At the PBEsol level, tetragonal ZnLiRbTe2 (I-4m2) shows a CBM effective mass of 0.16 m0.
According to SevenNet-l3i5 (machine-learned potential), trigonal ZrWSe3Te (P-3m1) (remark: doubtful: it includes the strain energy of another functional's geometry) has an E_form of -0.7 eV per atom.
According to r2SCAN, tetragonal Zr4NO (I41md) (under uniaxial strain of -2% in the [001] direction) (remark: doubtful: the average over energy may be far from the value at the Fermi level itself, and can even change the other way) has a density of states within about 0.4 eV of the Fermi energy of 0.452 states/eV per atom.
According to HSE06+D3, hexachlorobenzene (C6Cl6) (-0.5% (100) biaxial strain) has a distance from C to its farthest first-shell neighbor of 1.397 angstrom and an out-of-plane strain ε_⊥ for the (100) orientation of 0.278 %.
At the PBEsol level, Au5Al3 (Cmmm) shows a cell volume per atom of 16 Å³/atom.
At the r2SCAN level, rhombohedral AuPd2Fe (R-3m) shows a cell volume per atom of 15 Å³/atom.
According to SevenNet-l3i5 (machine-learned potential), monoclinic TiSeTe (P21/m) (remark: doubtful: it includes the strain energy of another functional's geometry) has an E_form of -0.9 eV per atom.
At the r2SCAN level, orthorhombic AlCuTi2 (Pmmm) shows a lattice parameter along the a axis of 2.870 angstrom, a b lattice parameter of 3.942 angstrom, a cell length c of 10.61 angstrom, a calculated density of 5.153 g/cm³, a mean nearest-neighbor separation of 2.587 angstrom and a shortest Al nearest-neighbour distance of 2.615 angstrom.
According to HSE06, rhombohedral Au2Co7Y3 (R-3m) (remark: doubtful) has an E_form of -0.3 eV per atom.
According to SCAN+rVV10, tetragonal In4IrSc5 (P4/mmm) (-0.5% (001) biaxial strain) has a density of states within about 0.2 eV of the Fermi energy of 0.804 states/eV per atom.
At the TASK level, B5PAs3Sb (R3m) (+0.5% biaxial strain in the (0001) plane) shows a CBM effective mass of 0.30 m0.
According to AM05, hexagonal Sn2Rh3Ba (P6/mmm) has an E_form of -0.5 eV per atom.
At the MACE-MPA-0+D3(BJ) (machine-learned potential) level, HP1-SiS2 (under uniaxial strain of -2.4% in the [001] direction) shows an elastic strain energy of 2.878 meV/atom and a uniaxial stress σ (positive in tension) of -1.606 GPa.
According to PBEsol, monoclinic Zn2Ni4Y3 (C2/m) (using the Sc3Ni4Zn2 cell parameters) has a theoretical E_g of 0.0 eV.
At the r2SCAN level, rhombohedral Ba2N (R-3m) shows a density of states within about 0.2 eV of the Fermi energy of 0.537 states/eV per atom and a Fermi-surface average of v_F of 3.095 10⁵ m/s.
At the rVV10 level, rhombohedral BiSb3S3 (R-3m) (+2% biaxial strain in (0001), no Poisson relaxation) shows a density of states within about 0.4 eV of the Fermi energy of 0.125 states/eV per atom, an elastic strain energy of 8.009 meV/atom and an average in-plane normal stress (+ tensile, − compressive) of 2.192 GPa.